First-principles data

wurtzite GaN doped with Be on 6.25% of cation sites and charge-compensated by vacancies on 2.08% of the N sites (stress-free, one quasi-random Ga45Be3N47 cell, lowest unconstrained path found for polarization reversal in 48 formula units) was studied in HSE06 on r2SCAN+rVV10 geometries (remark: not checked against measurements), where its energy barrier to polarisation reversal, ΔE_b equals 104.0 meV per formula unit.
Within r2SCAN+rVV10, Gd-doped wurtzite GaN with Gd on 16.7% of cation sites ((0001) film at -3% biaxial strain, one quasi-random Ga40Gd8N48 cell, lowest unconstrained path found for polarization reversal in 48 formula units) (remark: not checked against measurements) is found to have an energy barrier to polarisation reversal, ΔE_b of 99.3 meV per formula unit.
Ge-doped wurtzite GaN with Ge on 18.8% of cation sites and charge-compensating vacancies on 6.25% of cation sites (stress-free, one quasi-random Ga36Ge9N48 cell, uniform polarization reversal through the layered hexagonal structure) was studied in DFT-r2SCAN (remark: not checked against measurements), where its energy barrier to polarisation reversal, ΔE_b equals 403.5 meV per formula unit, its energy difference between the reversed and initial states at fixed dopant positions equals 8.0 meV per formula unit and its half the switched polarization along c equals 134.9 μC/cm².
Within DFT-r2SCAN, polar orthorhombic (Pca21) Hf0.5Zr0.5O2 with La on 6.25% of the cation sites and compensating vacancies on 1.56% of the O sites ((111) film at -3% biaxial strain, one quasi-random Hf15Zr15La2O63 cell, uniform polarization reversal with the polar and spacer layers swapping roles) (remark: not checked against measurements) is found to have an energy barrier to polarisation reversal, ΔE_b of 38.0 meV per formula unit, an energy difference between the reversed and initial states at fixed dopant positions of 35.2 meV per formula unit and a half the switched polarization along c of 44.9 μC/cm².
polar orthorhombic (Pca21) HfO2 with Ba on 3.12% of the cation sites and compensating vacancies on 1.56% of the O sites ((111) film at 0% biaxial strain, one quasi-random Hf31BaO63 cell, uniform polarization reversal through the tetragonal structure) was studied in DFT (LDA) (remark: not checked against measurements; the tetragonal structure is distorted), where its energy barrier to polarisation reversal, ΔE_b equals 74.7 meV per formula unit, its energy difference between the reversed and initial states at fixed dopant positions equals 51.7 meV per formula unit and its half the switched polarization along c equals 51.6 μC/cm².
polar orthorhombic (Pca21) ZrO2 with La on 12.5% of the cation sites and compensating vacancies on 3.12% of the O sites, with the dopants filling adjacent cation planes in turn, normal to the polar phase's a axis (stress-free, Zr28La4O62 cell, uniform polarization reversal with oxygen crossing the cation planes, through Pbcm) was studied in HSE06 on r2SCAN+rVV10 geometries (remark: not checked against measurements; a more distorted form of the stress-free polar phase is lower; includes an atom's hop to another site), where its energy barrier to polarisation reversal, ΔE_b equals 192.1 meV per formula unit.
polar orthorhombic (Pca21) Hf0.5Zr0.5O2 with Y on 6.25% of the cation sites and compensating vacancies on 1.56% of the O sites ((111) film at +1% biaxial strain, one quasi-random Hf15Zr15Y2O63 cell, uniform polarization reversal with the polar and spacer layers swapping roles) was studied in DFT (LDA) (remark: not checked against measurements), where its energy barrier to polarisation reversal, ΔE_b equals 36.1 meV per formula unit, its energy difference between the reversed and initial states at fixed dopant positions equals 15.6 meV per formula unit and its half the switched polarization along c equals 48.7 μC/cm².
Within HSE06 on r2SCAN+rVV10 geometries, O-deficient orthorhombic Pca2_1 HfO2 with uncompensated vacancies on 1.56% of the O sites ((111) film at +2% biaxial strain, Hf32O63 cell, uniform polarization reversal with the polar and spacer layers swapping roles) (remark: not checked against measurements; may be too low, as this method's own top may lie elsewhere; another path to the same state is lower) is found to have an energy barrier to polarisation reversal, ΔE_b of 40.1 meV per formula unit.